Computed values

Task: estimate the vdW-DF-cx result for the Zr(Ti) defect (site 1 of 2) in HfTi2SiC4 (P3m1, no. 156) (1 of 8 replaced) (remark: doubtful: it includes the strain energy of another functional's geometry).
Answer: energy of substitution 0.21 eV

Task: estimate the GGA-PBEsol result for L21 UNi2In(110) (9.0-Å-thick slab).
Answer: DOS near EF (about ±0.2 eV) 1.858 states/eV per atom, spin polarization near the Fermi level 57.46 % and largest single-site spin moment (m_max) 1.915 Bohr magnetons

Task: estimate the N12 result for the V(Pd)⁰ defect (next to 4 Au, 4 In and 6 Pd) in Pd5AuIn4 (P4/mmm, no. 123) (40-atom simulation cell, with respect to the elemental phases) (remark: doubtful: it includes the strain energy of another functional's geometry).
Answer: formation energy 1.25 eV

Q: What does HSE give for the V(Na)⁰ defect in NaAuPbTe2 (P-1, no. 2) (30-atom simulation cell, with respect to the elemental phases) (remark: doubtful: it includes the strain energy of another functional's geometry)?
A: The formation energy is 2.50 eV.

Q: What does LDA give for the P(N) defect (next to 3 In, 1 Sc and 2 Y) in YScInN3 (P2/m, no. 10) (1 of 12 replaced) (remark: doubtful: it includes the strain energy of another functional's geometry)?
A: The energy of substitution is 2.96 eV.

Q: What does HSE give for the F(i)⁰ defect in BaSrFeO4 (Cmcm, no. 63) (supercell of 28 atoms) (remark: doubtful: the cells may differ in a second way, such as a distortion that only some of them made, so their differences needn't come from the stated change)?
A: The DOS near EF (about ±0.4 eV) is 0.004 states/eV per atom.

Task: estimate the PET-OMat-S (machine-learned potential) result for SrInAlTe4(100) (P4/nbm, no. 125) (12.4-Å-thick slab).
Answer: surface formation energy 0.14 J m⁻²

Q: What does TASK give for a (100) film of Fe3Ir (about 8 Å thick ({0001} on the underlying hexagonal axes))?
A: The net magnetic moment μ is 2.45 Bohr magnetons per atom.

Task: estimate the GGA-PBEsol result for ordered NbW0.2Mo0.8(101) (P4/mmm, no. 123) (6.3-Å-thick slab).
Answer: E_vac − EF 3.83 eV

Task: estimate the r²SCAN result for the Ni(Ir) defect (site 3 of 4) in V2IrCoGe2 (Pm, no. 6) (1 of 8 replaced).
Answer: lattice parameter along the a axis 6.897 Å, lattice constant b 3.968 Å, lattice parameter c 13.20 Å, average bond length at the dopant site (8 nearest neighbors) 2.422 Å and relative change in volume per atom -0.951 %

Task: estimate the LDA result for RuIr3(10-10) (P6_3/mmc, no. 194) (9.4-Å-thick slab).
Answer: E_vac − EF 5.81 eV

Task: estimate the vdW-DF3-opt2 result for a (100) film of Ba2MgAsSb (about 10 Å thick (on the ordered crystal's own axes)).
Answer: ionisation energy 3.74 eV